Calculations on CrPt2CoO4 (P-1, #2) ((010) biaxial strain, ε = +0.8%) with PBEsol yield a D(E) averaged from about 0.4 eV below to about 0.4 eV above EF of 0.279 states/eV per atom, a maximum local spin moment of 2.167 μB and a half-trace of the in-plane stress tensor (compression negative) of 3.386 GPa. Calculations on NbW3S2Se6 (P3m1, #156) (under biaxial strain of +3.6% in the (0001) plane, other dimensions fixed) with r²SCAN+D3(BJ) yield a D(E) averaged from about 0.4 eV below to about 0.4 eV above EF of 0.217 states/eV per atom, an E(ε) − E(0) of 38.71 meV atom⁻¹ and a half-trace of the in-plane stress tensor (compression negative) of 7.974 GPa. With rVV10, we obtain for NbWAl10 (P312, #149) (under biaxial strain of +3% in the (0001) plane, other dimensions fixed) (remark: doubtful) a D(E) averaged from about 0.4 eV below to about 0.4 eV above EF of 0.315 states/eV per atom. With r²SCAN, we obtain for Na2OsSe4 (P-62m) a D(E) averaged from about 0.4 eV below to about 0.4 eV above EF of 0.622 states/eV per atom. Calculations on MoSiC2 (P3m1) with PW91 yield a D(E) averaged from about 0.4 eV below to about 0.4 eV above EF of 0.427 states/eV per atom. Calculations on HfW2N3 (P2/m, #10) (same cell size and shape as HfNb2N3) with r²SCAN yield a D(E) averaged from about 0.4 eV below to about 0.4 eV above EF of 0.444 states/eV per atom. With r²SCAN+rVV10, we obtain for CuAl5 (R-3c, #167) (same cell size and shape as MoAl5) a D(E) averaged from about 0.4 eV below to about 0.4 eV above EF of 0.395 states/eV per atom. Calculations on Nb2AsP (Cm, #8) (-4.5% strain applied along the [100] axis) with PBE yield a D(E) averaged from about 0.4 eV below to about 0.4 eV above EF of 0.267 states/eV per atom. Calculations on CaCdCo2Al8 (Cmmm, #65) with PBE yield a D(E) averaged from about 0.4 eV below to about 0.4 eV above EF of 0.303 states/eV per atom. Calculations on MoC (P63/mmc, #194) with PBE (remark: doubtful: the average over energy may be far from the value at the Fermi level itself, and can even change the other way) yield a D(E) averaged from about 0.4 eV below to about 0.4 eV above EF of 0.365 states/eV per atom. With optB86b-vdW, we obtain for LuMn4Al8 (I4/mmm) a D(E) averaged from about 0.4 eV below to about 0.4 eV above EF of 0.662 states/eV per atom. With LDA, we obtain for Sn6Si5C (P3m1) a D(E) averaged from about 0.4 eV below to about 0.4 eV above EF of 0.264 states/eV per atom. Calculations on WMoN2 (P3m1, #156) (under biaxial strain of +2% in the (0001) plane, other dimensions fixed) with r²SCAN yield a D(E) averaged from about 0.4 eV below to about 0.4 eV above EF of 0.376 states/eV per atom. With PBE, we obtain for Nb2RuIrO8 (Cmmm, #65) (-1.5% strain applied along the [010] axis) a D(E) averaged from about 0.4 eV below to about 0.4 eV above EF of 0.473 states/eV per atom, a near-EF spin polarization of -21.65 %, a maximum local spin moment of 0.552 μB, an E(ε) − E(0) of 3.162 meV atom⁻¹ and a σ (uniaxial, tension positive) of -5.750 GPa. With PBE+D3(BJ), we obtain for Sc2TeSe (P3m1, #156) (uniaxial ε_[1-100] = -2.25%, ε⊥ = 0) a D(E) averaged from about 0.4 eV below to about 0.4 eV above EF of 0.588 states/eV per atom, an E(ε) − E(0) of 3.895 meV atom⁻¹ and a σ (uniaxial, tension positive) of -2.361 GPa. With r²SCAN, we obtain for CsGa7 (R-3m, #166) (+1% strain applied along the [0001] axis) a D(E) averaged from about 0.4 eV below to about 0.4 eV above EF of 0.186 states/eV per atom, an E(ε) − E(0) of 0.482 meV atom⁻¹ and a σ (uniaxial, tension positive) of 0.832 GPa. Calculations on Ag4Ga4SSe7 (P3m1, #156) (under 2 GPa pressure) with rev-vdW-DF2 yield a D(E) averaged from about 0.4 eV below to about 0.4 eV above EF of 0.523 states/eV per atom. With LAK, we obtain for Ta3CN2 (P-3m1, #164) a D(E) averaged from about 0.4 eV below to about 0.4 eV above EF of 0.342 states/eV per atom. Calculations on RhPtO4 (Pmmm, #47) ((001) biaxial strain, ε = -2.4%) with optB88-vdW yield a D(E) averaged from about 0.4 eV below to about 0.4 eV above EF of 0.518 states/eV per atom. Calculations on CdSn2O3 (P21/m) (on the lattice of PbSn2O3) with PBE yield a D(E) averaged from about 0.4 eV below to about 0.4 eV above EF of 0.089 states/eV per atom. Calculations on Pt2SSe3 (P21/m, #11) with r²SCAN+rVV10 yield a D(E) averaged from about 0.4 eV below to about 0.4 eV above EF of 0.179 states/eV per atom. With PBE+D3(BJ), we obtain for WMo2ReS8 (P3m1, #156) ((0001) biaxial strain, ε = +0.5%) a D(E) averaged from about 0.4 eV below to about 0.4 eV above EF of 0.259 states/eV per atom, a near-EF spin polarization of 13.98 %, a maximum local spin moment of 0.307 μB, an E(ε) − E(0) of 0.224 meV atom⁻¹ and a half-trace of the in-plane stress tensor (compression negative) of 0.941 GPa. With PBEsol, we obtain for NbW (I41/amd, #141) a D(E) averaged from about 0.4 eV below to about 0.4 eV above EF of 0.697 states/eV per atom. With LAK, we obtain for Mg10TlGa (C2, #5) ((001) biaxial strain, ε = -3%) a D(E) averaged from about 0.4 eV below to about 0.4 eV above EF of 0.341 states/eV per atom and a half-trace of the in-plane stress tensor (compression negative) of -2.299 GPa. With LDA, we obtain for Ta3NbNi8 (P3m1, #156) a D(E) averaged from about 0.4 eV below to about 0.4 eV above EF of 1.259 states/eV per atom. With PBEsol, we obtain for TaMnFe (Amm2, #38) (-2% strain applied along the [100] axis) a D(E) averaged from about 0.4 eV below to about 0.4 eV above EF of 1.292 states/eV per atom, a near-EF spin polarization of -1.74 %, a maximum local spin moment of 0.575 μB, an E(ε) − E(0) of 5.640 meV atom⁻¹ and a σ (uniaxial, tension positive) of -7.054 GPa. With PBEsol, we obtain for Au2O3Cl (R-3m) (remark: doubtful) a D(E) averaged from about 0.4 eV below to about 0.4 eV above EF of 0.861 states/eV per atom. Calculations on TiVO4 (P21/c, #14) ((001) biaxial strain, ε = -0.5%) with r²SCAN yield a D(E) averaged from about 0.4 eV below to about 0.4 eV above EF of 0.218 states/eV per atom, a near-EF spin polarization of 99.80 %, a maximum local spin moment of 0.998 μB, an E(ε) − E(0) of 0.808 meV atom⁻¹ and a half-trace of the in-plane stress tensor (compression negative) of -2.195 GPa. With SCAN, we obtain for gamma′-Fe4C (spin polarization neglected) a D(E) averaged from about 0.4 eV below to about 0.4 eV above EF of 2.023 states/eV per atom. Calculations on Ta2HfMoSe8 (P3m1) with r²SCAN yield a D(E) averaged from about 0.4 eV below to about 0.4 eV above EF of 0.396 states/eV per atom. Calculations on PbSi2C2Sn (P3m1, #156) (uniaxial ε_[0001] = -3.6%, ε⊥ = 0) with rev-vdW-DF2 yield a D(E) averaged from about 0.4 eV below to about 0.4 eV above EF of 0.260 states/eV per atom and a σ (uniaxial, tension positive) of -4.985 GPa. With PBE, we obtain for Ni3O4 (Fd-3m, #227) (under 8 GPa pressure) a D(E) averaged from about 0.4 eV below to about 0.4 eV above EF of 0.456 states/eV per atom and a maximum local spin moment of 1.142 μB.